With GAM, we obtain for the Br1 Ca1 I2 Rb1 (010) surface (P2$_1$/m, monoclinic) (4.6 Å thick film) (remark: doubtful: it includes the strain energy of another functional's geometry) a surface formation energy of 0.12 J/m^2.
Calculations on the Pd3 W1 (100) surface (I4/mmm, tetragonal) (3.8 Å thick film) with EAM (force field) yield a surface formation energy of 1.74 J/m^2.
Calculations on the In1 Sc2 Se1 (11$\bar{2}$0) surface (R$\bar{3}$m, rhombohedral) (3.6 Å thick film) with mBEEF (remark: doubtful: it includes the strain energy of another functional's geometry) yield a surface formation energy of 0.97 J/m^2.
With PET-OMat-S (machine-learned potential), we obtain for the (010) surface of RhCoCuAl3 (Amm2) (10.4 Å film) a surface formation energy of 1.40 J/m^2.
With DFT-PBEsol, we obtain for the C2 Hf3 N2 Zr1 (010) surface (C2/m, monoclinic) (4.9 Å thick film) a surface formation energy of 3.56 J/m^2.
Calculations on the N1 Ti1 V1 (001) surface (P2$_1$/c, monoclinic) (8.6 Å thick film) with SevenNet-l3i5 (machine-learned potential) yield a surface formation energy of 2.34 J/m^2.
Calculations on the (100) surface of Nb6MoCr (I4/mmm) (4.5 Å film) with DFT-r2SCAN (remark: doubtful: the cells may be in different spin or electronic states, so their differences needn't come from the stated change) yield a surface formation energy of 2.43 J/m^2.
With N12, we obtain for the Ga1 Pd1 Y2 (110) surface (P4/mmm, tetragonal) (4.9 Å thick film) (remark: doubtful: it includes the strain energy of another functional's geometry) a surface formation energy of 1.24 J/m^2.